DFT results

| Formula | Space group | System | Method | Remark | Result |
|---|---|---|---|---|---|
| Zn<sub>3</sub>ScC<sub>2</sub> | #191 | on the lattice of LaZn3C2 | revPBE | doubtful | DOS within ~0.2 eV of E<sub>F</sub> 0.436 states/eV per atom |
| Sn<sub>2</sub>InPd | #164 | +1.2% biaxial strain in the (10-10) plane | GGA-PBEsol | - | DOS within ~0.2 eV of E<sub>F</sub> 0.403 states/eV per atom; Fermi velocity averaged over the Fermi surface 7.483 10⁵ m/s; total energy per atom referenced to zero strain 1.157 meV/atom; mean in-plane normal stress in the tension-positive convention 0.917 GPa |
| HfNb4C5 | R-3m | +1.2% biaxial strain in the (0001) plane | vdW-DF-C09 | doubtful | DOS within ~0.2 eV of E<sub>F</sub> 0.244 states/eV per atom |
| HfPbCSn | #156 | on the lattice of GePbCSn | GGA-PBE | - | DOS within ~0.2 eV of E<sub>F</sub> 0.533 states/eV per atom |
| MoNbTa<sub>2</sub>C<sub>4</sub> | #12 | - | TPSS | - | DOS within ~0.2 eV of E<sub>F</sub> 0.314 states/eV per atom |
| VTi<sub>3</sub>B<sub>4</sub> | #6 | +1% biaxial strain in the (001) plane | GGA-PBE | - | DOS within ~0.2 eV of E<sub>F</sub> 0.509 states/eV per atom; total energy per atom referenced to zero strain 3.146 meV/atom; mean in-plane normal stress in the tension-positive convention 4.854 GPa |
| TiRh | P4/mmm | -2% biaxial strain in the (110) plane | GGA-PBE | - | DOS within ~0.2 eV of E<sub>F</sub> 1.267 states/eV per atom; Fermi velocity averaged over the Fermi surface 3.487 10⁵ m/s; total energy per atom referenced to zero strain 9.199 meV/atom; mean in-plane normal stress in the tension-positive convention -4.900 GPa |
| InAgBa<sub>6</sub> | #187 | at 0.5 GPa | RPBE | - | DOS within ~0.2 eV of E<sub>F</sub> 1.292 states/eV per atom |
| φ-In<sub>2</sub>Ag | #140 | -0.8% biaxial strain in the (001) plane | LDA | doubtful: the k-mesh, or the interpolation on it, may be too coarse | DOS within ~0.2 eV of E<sub>F</sub> 0.368 states/eV per atom; total energy per atom referenced to zero strain 0.849 meV/atom; mean in-plane normal stress in the tension-positive convention -1.049 GPa |
| PtCoRuSi<sub>6</sub> | #44 | - | GGA-PBEsol | - | DOS within ~0.2 eV of E<sub>F</sub> 0.220 states/eV per atom |
| InAlNSb | Cm | on the lattice of InGaNSb | r²SCAN | - | DOS within ~0.2 eV of E<sub>F</sub> 0.328 states/eV per atom; Fermi velocity averaged over the Fermi surface 5.605 10⁵ m/s |
| Hf<sub>2</sub>CN | #166 | +1% uniaxial strain along [100], other dimensions held | GGA-PBE | - | DOS within ~0.2 eV of E<sub>F</sub> 0.228 states/eV per atom; Fermi velocity averaged over the Fermi surface 8.783 10⁵ m/s; total energy per atom referenced to zero strain 1.786 meV/atom; stress along the uniaxial loading direction (positive for tension) 4.818 GPa |